First-principles data

Compound  Case  Theory  Remark  Bader charge of Hf (ground state) [e]  Bader charge of Hf (with the core hole, counting its charge) [e]
monoclinic HfO₂ with a fluorinated (001) face carrying bridging fluorine at an areal density of 7.6 nm⁻²  surface Hf atom (bonded to 4 O and 2 F, and to O of the adsorbate; 1.0 Å below the adsorbate-free surface's top heavy atom) beside intact adsorbed acetic acid, adsorbed at a surface density of 0.95 × 10¹⁴ per cm²  r2SCAN on r2SCAN+rVV10 geometries  one of several forms of this termination; the surface is metastable, as it has a lower form  2.70  2.87